{"compound": "gaseous Ir(C2H4)⁻", "system": "singlet, anion of: (ethylene)iridium", "method": "ωB97X-D3(BJ)", "remark": "a ground state's spin is unsure", "distance between the central Ir atom and a coordinating C atom [angstrom]": 2.017}
{"compound": "reactant complex of the gas-phase ligand exchange Ir(EtCp)(cod) + Al(CH3)3 → Ir(CH3)(cod) + Al(EtCp)(CH3)2", "system": "singlet; cod: 1,5-cyclooctadiene", "method": "ωB97X-D3(BJ)", "length of the Ir–C bond that is cleaved in the reaction [angstrom]": 2.20, "MBO of the Ir–C bond that breaks in the reaction": 2.00, "length of the Al–C bond that is cleaved in the reaction [angstrom]": 1.97, "MBO of the Al–C bond that breaks in the reaction": 1.05, "separation of the iridium and carbon atoms between which the reaction forms a bond [angstrom]": 4.61, "bond order (Mayer) of the Ir–C bond formed on going from reactants to products": 0.00}
{"compound": "an intermediate of the gas-phase silylation Ir(CH2CHCHCH2)Cp + SiH4 → Ir(CH2CHCHCH2)(SiH3) + CpH", "system": "singlet, whose only reacting bonds are the old Ir-C and the new Ir-Si", "method": "ωB97X-D3(BJ)", "length of the Ir–C bond that is cleaved in the reaction [angstrom]": 2.18, "MBO of the Ir–C bond that breaks in the reaction": 1.90, "length of the H–Si bond that is cleaved in the reaction [angstrom]": 2.34, "MBO of the H–Si bond that breaks in the reaction": 0.15, "separation of the iridium and silicon atoms between which the reaction forms a bond [angstrom]": 2.33, "bond order (Mayer) of the Ir–Si bond formed on going from reactants to products": 0.92}
{"compound": "product complex of the gas-phase protolysis IrCp(CO)2 + CH3OH → Ir(CH3O)(CO)2 + CpH", "system": "singlet spin state", "method": "ωB97X-D3(BJ)", "length of the Ir–C bond that is cleaved in the reaction [angstrom]": 2.29, "MBO of the Ir–C bond that breaks in the reaction": 0.83, "length of the H–O bond that is cleaved in the reaction [angstrom]": 4.58, "MBO of the H–O bond that breaks in the reaction": 0.00, "separation of the iridium and oxygen atoms between which the reaction forms a bond [angstrom]": 1.98, "bond order (Mayer) of the Ir–O bond formed on going from reactants to products": 0.66}
{"compound": "reactant complex of the gas-phase protolysis Ir(EtCp)(chd) + HCOOH → Ir(HCOO)(chd) + EtCpH", "system": "singlet; EtCpH: 1-ethylcyclopentadiene, chd: 1,3-cyclohexadiene", "method": "ωB97X-D3(BJ)", "length of the Ir–C bond that is cleaved in the reaction [angstrom]": 2.19, "MBO of the Ir–C bond that breaks in the reaction": 2.09, "length of the H–O bond that is cleaved in the reaction [angstrom]": 0.99, "MBO of the H–O bond that breaks in the reaction": 0.88, "separation of the iridium and oxygen atoms between which the reaction forms a bond [angstrom]": 3.52, "bond order (Mayer) of the Ir–O bond formed on going from reactants to products": 0.00}
{"compound": "the product complex of the gas-phase silylation Ir(CH2CHCH2)(CO)3 + SiH4 → Ir(SiH3)(CO)3 + CH3CHCH2", "system": "singlet", "method": "ωB97X-D3(BJ)", "length of the Ir–C bond that is cleaved in the reaction [angstrom]": 2.17, "MBO of the Ir–C bond that breaks in the reaction": 1.21, "length of the H–Si bond that is cleaved in the reaction [angstrom]": 4.68, "MBO of the H–Si bond that breaks in the reaction": 0.00, "separation of the iridium and silicon atoms between which the reaction forms a bond [angstrom]": 2.42, "bond order (Mayer) of the Ir–Si bond formed on going from reactants to products": 0.77}
{"compound": "transition state of the gas-phase ligand exchange Ir(MeCp)(cod) + Al(CH3)3 → Ir(CH3)(cod) + Al(MeCp)(CH3)2", "system": "singlet path; cod: 1,5-cyclooctadiene", "method": "ωB97X-D3(BJ)", "interatomic distance R(Ir-C) of the cleaving bond [angstrom]": 2.17, "Mayer bond order (MBO) of the Ir–C bond being broken": 1.12, "interatomic distance R(Al-C) of the cleaving bond [angstrom]": 2.60, "Mayer bond order (MBO) of the Al–C bond being broken": 0.21, "incipient Ir–C bond distance [angstrom]": 2.13, "Mayer bond order between the bond-forming Ir and C atoms": 0.95}
{"compound": "reactant complex of the gas-phase ligand exchange Ir(EtCp)(chd) + Al(CH3)3 → Ir(CH3)(chd) + Al(EtCp)(CH3)2", "system": "singlet; chd: 1,3-cyclohexadiene", "method": "ωB97X-D3(BJ)", "length of the Ir–C bond that is cleaved in the reaction [angstrom]": 2.20, "MBO of the Ir–C bond that breaks in the reaction": 2.11, "length of the Al–C bond that is cleaved in the reaction [angstrom]": 1.98, "MBO of the Al–C bond that breaks in the reaction": 1.07, "separation of the iridium and carbon atoms between which the reaction forms a bond [angstrom]": 3.82, "bond order (Mayer) of the Ir–C bond formed on going from reactants to products": 0.00}
{"compound": "gas-phase ligand exchange IrCp(CO)2 + Al(CH3)3 → Ir(CH3)(CO)2 + Al(CH3)2Cp", "method": "ωB97X-D3(BJ)", "new Ir–C bond length in the first product [angstrom]": 2.06, "MBO of the newly formed Ir–C bond in product 1": 0.90, "Hirshfeld charge of Ir in the first product [e]": 0.12, "length of the new aluminum–carbon bond in the second reaction product [angstrom]": 2.26, "Mayer bond order (MBO) of the newly formed Al–C bond in the second product": 1.88, "Hirshfeld partial charge q(Al) in the second product [e]": 0.50}
{"compound": "transition state of the gas-phase protolysis Ir(MeCp)(cod) + HI → Ir(cod)I + MeCpH", "system": "singlet path; MeCpH: 1-methylcyclopentadiene, cod: 1,5-cyclooctadiene", "method": "ωB97X-D3(BJ)", "interatomic distance R(Ir-C) of the cleaving bond [angstrom]": 2.21, "Mayer bond order (MBO) of the Ir–C bond being broken": 1.88, "interatomic distance R(H-I) of the cleaving bond [angstrom]": 2.50, "Mayer bond order (MBO) of the H–I bond being broken": 0.20, "incipient Ir–I bond distance [angstrom]": 4.02, "Mayer bond order between the bond-forming Ir and I atoms": 0.12}
{"compound": "gaseous Ir(CO)2(NO)", "system": "name: dicarbonyl(nitrosyl)iridium", "method": "ωB97X-D3(BJ)", "distance between the central Ir atom and a coordinating C atom [angstrom]": 1.921, "Ir–N distance [angstrom]": 1.779, "C-Ir-C bond angle [°]": 98, "C–Ir–N angle [°]": 131}
{"compound": "gaseous IrMe3⁺", "system": "doublet, cation of: trimethyliridium", "method": "ωB97X-D3(BJ)", "distance between the central Ir atom and a coordinating C atom [angstrom]": 1.980, "C-Ir-C bond angle [°]": 110}
{"compound": "gas-phase formation of IrI(CO)3 and CH3CHCH2 from Ir(CH2CHCH2)(CO)3 and HI by protonolysis", "method": "ωB97X-D3(BJ)", "bond length r(Ir–C) (reactant 1, reacting bond) [angstrom]": 2.13, "first-reactant Mayer bond order for the Ir–C bond that undergoes reaction": 1.79, "Hirshfeld partial charge on the Ir atom of the first reactant [e]": 0.07, "length of the hydrogen–iodine bond that reacts in the second reactant [angstrom]": 1.61, "H–I Mayer bond order in the second reactant (reacting bond)": 0.99}
{"compound": "reaction intermediate of Ir(CH2CHCH2)(CO)3 + Si2H6 → IrH(CO)3 + CH2CHCH2SiH2SiH3 (ligand exchange, gas phase)", "system": "S = 0, its only reacting bonds being the original Ir–C and the newly formed Ir–H", "method": "ωB97X-D3(BJ)", "length of the Ir–C bond that is cleaved in the reaction [angstrom]": 2.17, "MBO of the Ir–C bond that breaks in the reaction": 0.80, "length of the Si–H bond that is cleaved in the reaction [angstrom]": 2.68, "MBO of the Si–H bond that breaks in the reaction": 0.08, "separation of the iridium and hydrogen atoms between which the reaction forms a bond [angstrom]": 1.62, "bond order (Mayer) of the Ir–H bond formed on going from reactants to products": 0.77}
{"compound": "transition state of the gas-phase protolysis Ir(EtCp)(cod) + CH3OH → Ir(CH3O)(cod) + EtCpH", "system": "singlet path; EtCpH: 1-ethylcyclopentadiene, cod: 1,5-cyclooctadiene", "method": "ωB97X-D3(BJ)", "interatomic distance R(Ir-C) of the cleaving bond [angstrom]": 2.29, "Mayer bond order (MBO) of the Ir–C bond being broken": 0.76, "interatomic distance R(H-O) of the cleaving bond [angstrom]": 1.35, "Mayer bond order (MBO) of the H–O bond being broken": 0.27, "incipient Ir–O bond distance [angstrom]": 2.04, "Mayer bond order between the bond-forming Ir and O atoms": 0.46}
{"compound": "reactant complex of the gas-phase ligand exchange Ir(CH2CHCHCH2)Cp + AlH3 → IrH(CH2CHCHCH2) + AlH2Cp", "system": "singlet spin state", "method": "ωB97X-D3(BJ)", "length of the Ir–C bond that is cleaved in the reaction [angstrom]": 2.19, "MBO of the Ir–C bond that breaks in the reaction": 2.20, "length of the Al–H bond that is cleaved in the reaction [angstrom]": 1.61, "MBO of the Al–H bond that breaks in the reaction": 0.94, "separation of the iridium and hydrogen atoms between which the reaction forms a bond [angstrom]": 3.39, "bond order (Mayer) of the Ir–H bond formed on going from reactants to products": 0.00}
{"compound": "post-reactive complex in the gas-phase reaction of Ir(CH2CHCH2)(CO)3 with CH3OH to give Ir(CH3O)(CO)3 and CH3CHCH2", "system": "singlet spin state", "method": "ωB97X-D3(BJ)", "length of the Ir–C bond that is cleaved in the reaction [angstrom]": 2.15, "MBO of the Ir–C bond that breaks in the reaction": 1.26, "length of the H–O bond that is cleaved in the reaction [angstrom]": 2.32, "MBO of the H–O bond that breaks in the reaction": 0.00, "separation of the iridium and oxygen atoms between which the reaction forms a bond [angstrom]": 2.03, "bond order (Mayer) of the Ir–O bond formed on going from reactants to products": 0.58}
{"compound": "gas-phase protolysis Ir(MeCp)(chd) + N2H4 → Ir(NH2NH)(chd) + MeCpH", "system": "MeCpH: 1-methylcyclopentadiene, chd: 1,3-cyclohexadiene", "method": "ωB97X-D3(BJ)", "bond length r(Ir–C) (reactant 1, reacting bond) [angstrom]": 2.18, "first-reactant Mayer bond order for the Ir–C bond that undergoes reaction": 2.12, "Hirshfeld partial charge on the Ir atom of the first reactant [e]": 0.15, "length of the hydrogen–nitrogen bond that reacts in the second reactant [angstrom]": 1.02, "H–N Mayer bond order in the second reactant (reacting bond)": 0.99}
{"compound": "the product complex of the gas-phase ligand exchange Ir(EtCp)(cod) + Al(CH3)3 → Ir(CH3)(cod) + Al(EtCp)(CH3)2", "system": "singlet; cod: 1,5-cyclooctadiene", "method": "ωB97X-D3(BJ)", "length of the Ir–C bond that is cleaved in the reaction [angstrom]": 2.30, "MBO of the Ir–C bond that breaks in the reaction": 0.88, "length of the Al–C bond that is cleaved in the reaction [angstrom]": 2.91, "MBO of the Al–C bond that breaks in the reaction": 0.07, "separation of the iridium and carbon atoms between which the reaction forms a bond [angstrom]": 2.08, "bond order (Mayer) of the Ir–C bond formed on going from reactants to products": 1.04}
{"compound": "transition state of the gas-phase ligand exchange Ir(EtCp)(chd) + Al(CH3)3 → Ir(CH3)(chd) + Al(EtCp)(CH3)2", "system": "singlet path, step 2 of 2; chd: 1,3-cyclohexadiene", "method": "ωB97X-D3(BJ)", "length of the Ir–C bond that is cleaved in the reaction [angstrom]": 3.05, "MBO of the Ir–C bond that breaks in the reaction": 0.08, "length of the Al–C bond that is cleaved in the reaction [angstrom]": 2.28, "MBO of the Al–C bond that breaks in the reaction": 0.65, "separation of the iridium and carbon atoms between which the reaction forms a bond [angstrom]": 2.20, "bond order (Mayer) of the Ir–C bond formed on going from reactants to products": 0.48}
{"compound": "reactant complex of the gas-phase protolysis Ir(C2H4)2Cp + HCOOH → Ir(C2H4)2(HCOO) + CpH", "system": "singlet spin state", "method": "ωB97X-D3(BJ)", "length of the Ir–C bond that is cleaved in the reaction [angstrom]": 2.19, "MBO of the Ir–C bond that breaks in the reaction": 2.01, "length of the H–O bond that is cleaved in the reaction [angstrom]": 0.99, "MBO of the H–O bond that breaks in the reaction": 0.86, "separation of the iridium and oxygen atoms between which the reaction forms a bond [angstrom]": 3.49, "bond order (Mayer) of the Ir–O bond formed on going from reactants to products": 0.00}
{"compound": "gaseous Ir(CO)3(NO)", "system": "name: tricarbonyl(nitrosyl)iridium", "method": "ωB97X-D3(BJ)", "distance between the central Ir atom and a coordinating C atom [angstrom]": 1.954, "Ir–N distance [angstrom]": 1.779, "C-Ir-C bond angle [°]": 98, "smallest carbon–iridium–nitrogen angle [°]": 119, "∠(C–Ir–N)_max [°]": 120}
{"compound": "transition state of the gas-phase silylation Ir(EtCp)(chd) + SiH4 → Ir(SiH3)(chd) + EtCpH", "system": "singlet path; EtCpH: 1-ethylcyclopentadiene, chd: 1,3-cyclohexadiene", "method": "ωB97X-D3(BJ)", "interatomic distance R(Ir-C) of the cleaving bond [angstrom]": 2.10, "Mayer bond order (MBO) of the Ir–C bond being broken": 1.52, "interatomic distance R(H-Si) of the cleaving bond [angstrom]": 2.46, "Mayer bond order (MBO) of the H–Si bond being broken": 0.11, "incipient Ir–Si bond distance [angstrom]": 2.38, "Mayer bond order between the bond-forming Ir and Si atoms": 0.85}
{"compound": "the gas-phase silylation Ir(EtCp)(cod) + SiH4 → Ir(SiH3)(cod) + EtCpH", "system": "EtCpH: 1-ethylcyclopentadiene, cod: 1,5-cyclooctadiene", "method": "ωB97X-D3(BJ)", "bond length r(Ir–C) (reactant 1, reacting bond) [angstrom]": 2.21, "first-reactant Mayer bond order for the Ir–C bond that undergoes reaction": 1.95, "Hirshfeld partial charge on the Ir atom of the first reactant [e]": 0.19, "length of the hydrogen–silicon bond that reacts in the second reactant [angstrom]": 1.48, "H–Si Mayer bond order in the second reactant (reacting bond)": 0.96}
{"compound": "reactant-side complex (gas-phase ligand exchange, Ir(CH2CHCH2)(CO)3 + BH3 → IrH(CO)3 + BH2CH2CHCH2)", "system": "singlet spin state", "method": "ωB97X-D3(BJ)", "length of the Ir–C bond that is cleaved in the reaction [angstrom]": 2.16, "MBO of the Ir–C bond that breaks in the reaction": 1.75, "length of the B–H bond that is cleaved in the reaction [angstrom]": 1.21, "MBO of the B–H bond that breaks in the reaction": 1.00, "separation of the iridium and hydrogen atoms between which the reaction forms a bond [angstrom]": 2.99, "bond order (Mayer) of the Ir–H bond formed on going from reactants to products": 0.00}